* β-germanium nitride, (0001) plane strained biaxially by +0.5%: HSE06@PBE calculated band gap 3.48 eV
* tetragonal SnSF$_2$ (P4/mmm): hybrid DFT (HSE06) calculated band gap 0.00 eV
* GeSi4C5 (Imm2), on the lattice of SnSi4C5: GFN1-xTB (tight binding) calculated band gap 2.02 eV
* trigonal BeZnO$_2$ (P3m1), (0001) plane strained biaxially by -0.75%: PBE0@PBE calculated band gap 4.66 eV
* rhombohedral SnGeSeTe (R3m), [0001], [1$\bar{1}$00] shear strain component = +2.25%: DFT (PBEsol) calculated band gap 0.29 eV
* orthorhombic NaPF$_4$ (Cmcm), at the lattice parameters of NaBF$_4$: HSE06@PBE calculated band gap 4.48 eV
* WSSe, sheet, -0.75% biaxial strain in its plane: hybrid DFT (HSE06) calculated band gap 2.35 eV
* monoclinic ordered W$_{0.25}$Mo$_{0.75}$O$_3$ (Pm): HSE06@PBE calculated band gap 2.92 eV
* α-tin monoxide: DFT (PBE) (remark: doubtful: the gap is so narrow that the bands may be crossed or inverted) calculated band gap 0.12 eV [lab value: band gap 0.7 eV (indirect, approximate)]
* L11 PtCu, -2% strain applied along the [0001] axis: DFT (PBE) calculated band gap 0.00 eV
* tetragonal Pb$_2$CoHgO$_4$ (P4/mmm): DFT (r2SCAN) calculated band gap 0.00 eV
* monoclinic Ga$_2$AlBAs$_4$ (Pm), +1.5% strain applied along the [100] axis: PBEsol0 calculated band gap 1.80 eV
* ZrPtS$_2$Se$_2$, ultrathin sheet, +1.5% uniaxial strain along the shortest lattice vector: DFT (PBEsol) calculated band gap 0.62 eV
* SrHfTe$_6$, ultrathin sheet, biaxially strained in plane by +4%: DFT (PBE) calculated band gap 0.00 eV
* orthorhombic PbSiGe$_6$ (Amm2), -0.8% strain applied along the [010] axis: DFT (PBE) calculated band gap 0.00 eV
* CuMnO2 (P-1), at 4.5 GPa: mBJ calculated band gap 1.25 eV
* Sc3AlN4 (C2/m): hybrid DFT (HSE06) calculated band gap 1.29 eV
* orthorhombic GeS (Pnma): rVV10 calculated band gap 1.33 eV [lab value: band gap 1.65 eV]
* CdNi$_2$Br$_6$, ultrathin sheet: hybrid DFT (HSE06) calculated band gap 3.52 eV
* AuGaBr4, sheet, on the lattice of AgGaBr4: DFT (PBE) calculated band gap 0.79 eV
* calcite-type aluminum orthoborate: HSE06@PBE calculated band gap 7.91 eV
* trigonal Pt$_4$SSe$_4$Te$_3$ (P3m1), (0001) plane strained biaxially by -0.75%: DFT (PBE) calculated band gap 0.00 eV
* monoclinic Na$_2$HPO$_4$ (disodium hydrogen phosphate) (P2$_1$), uniaxial ε_[010] = +1%, ε$_⊥$ = 0: HSE06@PBE calculated band gap 6.77 eV
* monoclinic Ge$_4$SSe$_2$Te (Pm), -3% strain applied along the [010] axis: DFT (LDA) calculated band gap 0.50 eV